Task: estimate the DFT-LDA result for Ru₅Pt₄(0 0 1) surface (I4/mmm, tetragonal) (5.7 Å film).
Answer: workfunction 5.21 eV

Task: estimate the DFT (PBEsol) result for HfTiCu₃ (P4/nmm, tetragonal).
Answer: density of states within about 0.4 eV of the Fermi energy 0.505 states/eV per atom

Task: estimate the r2SCAN meta-GGA result for a neutral palladium vacancy defect in Co₂PdAl₃ (P4/mmm, tetragonal) (24-atom cell, from the pure elements).
Answer: E_f 1.76 eV

Task: estimate the HSE06 hybrid DFT result for a lanthanum substitutional on strontium (site 3 of 3) in Sr₅CaZn₆ (C2/m, monoclinic) (1 in 15).
Answer: substitutional energy -0.51 eV

Task: estimate the r2SCAN+SOC result for Pb substituting for Si in La2Ru2GeSi (P4mm) (1 in 4).
Answer: density of states within about 0.4 eV of the Fermi energy 0.670 states/eV per atom

Task: estimate the SevenNet-0+D3(BJ) (machine-learned potential) result for LaLu₃O₄Bi₄S₈ (I4mm, tetragonal).
Answer: Voigt–Reuss–Hill shear modulus 22.13 GPa, VRH-averaged elastic modulus E 60.71 GPa, highest Γ-point phonon frequency of the simulation cell 589.6 cm^-1, LuOBiS₂–LaOBiS₂ mixing energy (P4/nmm endmembers as reference) 8.359 meV per atom and polycrystalline Poisson's ratio ν (Hill average) 0.372

Task: estimate the r2SCAN meta-GGA result for a silicon substitutional on molybdenum in cubic perovskite BaMoO₃ (Pm3̄m, cubic) (1 in 8).
Answer: a 4.009 angstrom, mean distance between the dopant and its 6 nearest neighbours 1.861 angstrom and ΔV/V (per-atom volumes) -2.101 %

Q: What does r2SCAN+D3(BJ) give for Sc₃Pd₂Ge₄ (C2/m, monoclinic)?
A: The density of states within about 0.4 eV of the Fermi energy is 0.364 states/eV per atom.

Q: What does vdW-DF-cx give for a zirconium substitutional on chromium in MoSi2-type Cr₂Al (1 in 18)?
A: The density of states within about 0.4 eV of the Fermi energy is 0.798 states/eV per atom.

Task: estimate the r2SCAN+D3(BJ) result for La₆CSb₂(1 1 1) surface (Fm3̄m, cubic) (11.5 Å film).
Answer: surface formation energy 0.82 J/m^2

Q: What does HSE06 hybrid DFT give for a phosphorus substitutional on tin in pyrite-type SnO₂ (1 in 8)?
A: The substitutional energy is 2.40 eV.

Q: What does OFR2 give for ZrAuInSn (Pmmm, orthorhombic)?
A: The density of states within about 0.4 eV of the Fermi energy is 0.423 states/eV per atom.

Task: estimate the HSEsol result for Ag₃TeS₃(0 0 1) surface (P2₁/m, monoclinic) (8.1 Å film).
Answer: workfunction 5.35 eV

Task: estimate the r2SCAN+rVV10 result for the (11-20) surface of SrTa2O6 (P-31m) (10.6 Å film).
Answer: surface formation energy 1.19 J/m^2

Task: estimate the r2SCAN meta-GGA result for a neutral interstitial krypton atom in H₄CoO₂Br₂ (C2/m, monoclinic) (27-atom cell, from the pure elements) (remark: doubtful: it includes the strain energy of another functional's geometry).
Answer: E_f 1.68 eV

Q: What does PET-OMAD-S (machine-learned potential) give for Cs₂LiIrBr₆ (P3̄m1, trigonal)?
A: The wavenumber of the lowest-lying optical phonon at the Brillouin zone centre (negative if imaginary) is 38.23 cm^-1.

Task: estimate the r2SCAN meta-GGA result for CsAcTe2 (Cmcm).
Answer: volume 46.7 Å3/atom

Q: What does DFT (PBEsol) give for Mo₄AsP₃ (Pm, monoclinic)?
A: The longitudinal acoustic velocity (polycrystalline average) is 6.845 km/s, the v_t (polycrystal) is 3.846 km/s and the θ_D from elastic constants is 521.5 K.

Q: What does vdW-DF3-opt2 give for Ba₂SrMg₂As₄ (C2/m, monoclinic) (remark: doubtful: it includes the strain energy of another functional's geometry)?
A: The heat of formation is -1.05 eV/atom.

Task: estimate the N12 result for an arsenic substitutional on nickel in PdNiGe (P4/nmm, tetragonal) (1 in 8).
Answer: density of states within about 0.4 eV of the Fermi energy 0.446 states/eV per atom

Task: estimate the r2SCAN+D3(BJ)-ATM result for a vanadium substitutional on titanium (site 1 of 2) in Ba₄Ti₃O₁₀ (Fmm2, orthorhombic) (1 in 6).
Answer: substitutional energy 2.39 eV

Task: estimate the r2SCAN meta-GGA result for AgCo₄MnTe₅Se₃ (Cm, monoclinic).
Answer: heat of formation -0.25 eV/atom

Q: What does HSE06 hybrid DFT give for Al substituting for Zn in LaZnC (C2/m) (1 in 8)?
A: The density of states within about 0.4 eV of the Fermi energy is 0.530 states/eV per atom.

Task: estimate the GAM result for a gold substitutional on zinc in Mg₂Cu₃Zn (P6₃/mmc, hexagonal) (1 in 6).
Answer: density of states within about 0.4 eV of the Fermi energy 0.346 states/eV per atom

Q: What does r2SCAN meta-GGA give for VTi3C3N (R3m)?
A: The density of states within about 0.2 eV of the Fermi energy is 0.322 states/eV per atom.

Q: What does HSE06 hybrid DFT give for Tl₂CdGeS₄(0 0 1) surface (I4̄2m, tetragonal) (6.5 Å film)?
A: The computed energy gap is 0.71 eV.

Q: What does DFT (PBEsol) give for AcBr₂I(1 1 0) surface (Cmcm, orthorhombic) (8.9 Å film)?
A: The surface formation energy is 0.35 J/m^2.

Q: What does DFT (PBEsol) give for TlI₃(0 0 1) surface (Pnma, orthorhombic) (14.4 Å film)?
A: The surface formation energy is 0.09 J/m^2.

Q: What does DFT-LDA give for a sheet of Ni₃GeTe₂ (P6₃/mmc, hexagonal) (1 layer)?
A: The density of states within about 0.2 eV of the Fermi energy is 0.560 states/eV per atom.

Q: What does rev-vdW-DF2 give for the (11-20) surface of TaMoN (R3m) (4.4 Å film)?
A: The workfunction is 3.90 eV.

Q: What does TASK give for an iron substitutional on selenium in SrSeO₃ (Pnma, orthorhombic) (1 in 8)?
A: The total spin moment m_s of the cell is 3.982 Bohr magnetons and the maximum local spin moment is 3.267 Bohr magnetons.

Task: estimate the DFT (PBEsol) result for Cs₂U₂O₆BrCl (Pm, monoclinic) (remark: doubtful).
Answer: harmonic average of the effective mass of holes over crystal directions 4.856 m_e